Calculated properties

* N-for-O substitution near the SiO<sub>2</sub>/Si<sub>3</sub>N<sub>4</sub> interface, distance to interface 2 = 1.4 Å, in a-SiO<sub>2</sub>, Si coordination number 2: hybrid DFT (HSE06) (remark: one site in one model) total spin magnetic moment (q = -1) 0.00 μ_B, shortest bond length of the N atom, to Si, charge state -1 1.645 Å, intrinsic atomic orbital charge, N atom, q = -1 -1.19 e
* O vacancy–NH complex near the amorphous SiO<sub>2</sub>/amorphous InGaZnO<sub>4</sub> interface (model 2), in the amorphous InGaZnO<sub>4</sub>, 1.3 Å away from interface 2: hybrid DFT (HSE06) (remark: one site in one model; the passivant doesn't stay bonded at the defect) total spin magnetic moment (q = +6) 0.00 μ_B
* Si vacancy with 2 N in place of 2 C beside it near the interface of SiO2 on the polar faces of 4H-SiC, 3.2 Å into the 4H-SiC from its (0001) silicon-face interface with SiO<sub>2</sub> (interface 1): hybrid DFT (HSE06) (remark: one site in one model) total spin magnetic moment (q = -1) 1 μ_B, maximum on-site spin moment from Hirshfeld partitioning, on C, charge state -1 0.57 μ_B
* near-interface N_O in an a-HfO<sub>2</sub>/a-InGa<sub>3</sub>Zn<sub>2</sub>O<sub>8</sub> stack, distance to interface 1 = 1.5 Å, in a-InGa<sub>3</sub>Zn<sub>2</sub>O<sub>8</sub>, nearest neighbors 2 × Ga, 1 × Hf: hybrid DFT (HSE06) (remark: one site in one model; its depth differs with its charge) total spin magnetic moment (q = +5) 0.00 μ_B, shortest bond length of the N atom, to O, charge state +5 1.202 Å, intrinsic atomic orbital charge, N atom, q = +5 0.32 e
* O vacancy plus H close to the interface between SiO<sub>2</sub> and a polar face of Al<sub>0.25</sub>Ga<sub>0.75</sub>N, 1.0 Å inside a-SiO<sub>2</sub>, from interface 1, the metal face (0001) of Al<sub>0.25</sub>Ga<sub>0.75</sub>N against SiO<sub>2</sub>: hybrid DFT (HSE06) (remark: one site in one model) total spin magnetic moment (q = -1) 0.00 μ_B, shortest bond length of the H atom, to Si, charge state -1 1.575 Å, intrinsic atomic orbital charge, H atom, q = -1 -0.22 e
* Si occupying one C site near the interface between (0001)-oriented 4H-SiC and its Al<sub>2</sub>O<sub>3</sub> overlayer, 5.8 Å from interface 2 toward the 4H-SiC bulk, C face (000-1) of 4H-SiC in contact with Al<sub>2</sub>O<sub>3</sub>, Si-coordinated site, CN = 4: hybrid DFT (HSE06) (remark: one site in one model) total spin magnetic moment (q = +1) 1 μ_B, minimum bond length at the Si atom (Si–Si bond), charge state +1 2.174 Å, intrinsic atomic orbital charge, Si atom, q = +1 -0.12 e, maximum on-site spin moment from Hirshfeld partitioning, on Si, charge state +1 0.22 μ_B
* interstitial O atom in the vicinity of the a-Al<sub>2</sub>O<sub>3</sub>/a-In<sub>3</sub>GaZn<sub>2</sub>O<sub>8</sub> interface, a-Al<sub>2</sub>O<sub>3</sub> at 2.3 Å from interface 1, charge state +2: 2 O, charge state -2: 1 Al + 1 In + 1 Zn: hybrid DFT (HSE06) (remark: one site in one model; its depth differs with its charge) total spin magnetic moment (q = +2) 0.00 μ_B, minimum bond length at the O atom (O–O bond), charge state +2 1.415 Å, intrinsic atomic orbital charge, O atom, q = +2 0.01 e
* single H<sub>2</sub> molecule on free-standing pristine H-phase MoS<sub>2</sub> monolayer, at the saddle point for passage through the sheet: RPBE-D3(0) on r2SCAN+rVV10 geometries (remark: the gas bonds to the opening on its way, and may stay there; the molecule splits and forms again on the way) total magnetic moment μ<sub>tot</sub> (spin contribution) 2 μ_B
* O interstitial near the m-ZrO<sub>2</sub>(001)/a-SiO<sub>2</sub> interface, 2.4 Å into the monoclinic ZrO2 from interface 1, bonded to 1 O at charge +2, bonded to 1 Si + 1 Zr at charge -2: hybrid DFT (HSE06) (remark: one site in one model; the defect moves or rebonds away from this site; its depth differs with its charge) total spin magnetic moment (q = +2) 2 μ_B, minimum bond length at the O atom (O–O bond), charge state +2 1.191 Å, intrinsic atomic orbital charge, O atom, q = +2 0.02 e, maximum on-site spin moment from Hirshfeld partitioning, on O, charge state +2 0.99 μ_B
* O vacancy with 2 added H atoms near the amorphous La<sub>2</sub>O<sub>3</sub>/amorphous SiO<sub>2</sub> interface, in the amorphous SiO<sub>2</sub>, 1.6 Å away from interface 1: hybrid DFT (HSE06) (remark: one site in one model) total spin magnetic moment (q = 0) 0.00 μ_B
* interstitial H atom in the vicinity of the a-Al<sub>2</sub>O<sub>3</sub>/a-SiO<sub>2</sub> interface, depth of 2.6 Å in amorphous Al<sub>2</sub>O<sub>3</sub> from interface 1, 1 O neighbor(s) in charge state +1, 2 Al neighbor(s) in charge state -1: hybrid DFT (HSE06) (remark: one site in one model; the H stays a proton, with its electrons on the stack's own atoms) total spin magnetic moment (q = 0) 1 μ_B, shortest bond length of the H atom, to O, charge state 0 0.984 Å, intrinsic atomic orbital charge, H atom, q = 0 0.35 e, maximum on-site spin moment from Hirshfeld partitioning, on Al, charge state 0 0.47 μ_B
* missing O atom near the interface of amorphous La<sub>2</sub>O<sub>3</sub> with amorphous HfO<sub>2</sub>, distance to interface 1 = 1.3 Å, in a-HfO<sub>2</sub>, nearest neighbors 3 × Hf, 1 × La: hybrid DFT (HSE06) (remark: one site in one model) total spin magnetic moment (q = +1) 1 μ_B, min. Hf-La distance across vacancy (charge state +1) 3.43 Å, maximum on-site spin moment from Hirshfeld partitioning, on Hf, charge state +1 0.18 μ_B
* an extra Ag atom in hydrogenated amorphous silicon carbide (SiC:H) with 42% H, charge -1, mean over cells' lowest sites: DFT (r2SCAN) (remark: the glass is a bond-switching model) net spin magnetization 0.0 μ_B
* near-interface H interstitial in HfSiO<sub>4</sub>/Si(001), d = 7.9 Å into Si, interface 2, lower Si (001)/HfSiO<sub>4</sub>, q = +1: bonded to 2 Si, q = -1: bonded to 1 Si: hybrid DFT (HSE06) (remark: one site in one model) total spin magnetic moment (q = -1) 0.00 μ_B, shortest bond length of the H atom, to Si, charge state -1 1.701 Å, intrinsic atomic orbital charge, H atom, q = -1 -0.24 e
* one Se guest atom on free-standing monolayer h-BN containing a four-atom pore (one N site and its three neighbours) with 6 rim O substituents, in the landing configuration: rev-vdW-DF2 on r2SCAN+rVV10 geometries total magnetic moment μ<sub>tot</sub> (spin contribution) 2 μ_B
* regular Si-Si bond with added H and NH2 near the interface of nitrided SiO2 on Si(001), 1.2 Å deep in Si, measured from interface 1: hybrid DFT (HSE06) (remark: one site in one model) total spin magnetic moment (q = +1) 1 μ_B, maximum on-site spin moment from Hirshfeld partitioning, on Si, charge state +1 0.44 μ_B
* regular Si-Si bond with added S near the interface of Si<sub>4</sub>O<sub>5</sub>N<sub>2</sub> on Si(001), in the amorphous Si<sub>4</sub>O<sub>5</sub>N<sub>2</sub>, 0.1 Å away from interface 2: hybrid DFT (HSE06) (remark: one site in one model; the passivant doesn't stay bonded at the defect) total spin magnetic moment (q = -1) 1 μ_B, shortest bond length of the S atom, to Si, charge state -1 2.161 Å, intrinsic atomic orbital charge, S atom, q = -1 -0.53 e, maximum on-site spin moment from Hirshfeld partitioning, on Si, charge state -1 0.23 μ_B
* S on Si's site with added H near the interface of pseudomorphic Si0.75Ge0.25 on Si(001), within Si<sub>0.75</sub>Ge<sub>0.25</sub>, 3.3 Å from interface no. 1: hybrid DFT (HSE06) (remark: one site in one model) total spin magnetic moment (q = +1) 0.00 μ_B
* In substituting for As near the interface between HfO<sub>2</sub> and In-terminated InAs(001), 5.0 Å into the InAs from interface 2, the lower cation-terminated (001) face of InAs against HfO2, at a site bonded to 4 In: hybrid DFT (HSE06) (remark: one site in one model) total spin magnetic moment (q = +2) 0.00 μ_B, minimum bond length at the In atom (In–In bond), charge state +2 2.756 Å, intrinsic atomic orbital charge, In atom, q = +2 0.16 e
* interstitial oxygen near the interface of amorphous Al<sub>2</sub>O<sub>3</sub> on (-201) β-Ga<sub>2</sub>O<sub>3</sub>, 0.7 Å into the β-Ga2O3 from interface 1, bonded to 3 Ga at charge +1, bonded to 3 Ga at charge -2: hybrid DFT (HSE06) (remark: one site in one model; the defect moves or rebonds away from this site) total spin magnetic moment (q = 0) 0.00 μ_B, shortest bond length of the O atom, to Ga, charge state 0 1.847 Å, intrinsic atomic orbital charge, O atom, q = 0 -0.76 e
* Ga dangling bond with three As back-bonds plus an added F atom near the interface between HfO<sub>2</sub> and GaAs(110), lower GaAs (110) face against HfO<sub>2</sub>, interface 2, 0.9 Å into GaAs: hybrid DFT (HSE06) (remark: one site in one model; the passivant also bonds to other atoms) total spin magnetic moment (q = 0) 0.00 μ_B, shortest bond length of the F atom, to Ga, charge state 0 1.866 Å, intrinsic atomic orbital charge, F atom, q = 0 -0.54 e